DFT results

Nd2Hf2O7 (Fd-3m) was studied in r2SCAN (remark: 4f moments left out), where its magnetization M equals 0.00 μB per atom.